[PBE0 with 20% exact exchange] tetragonal Cs3P7 (P41, tetragonal), share: 20: band gap by PBE0 with 20% exact exchange = 3.51 eV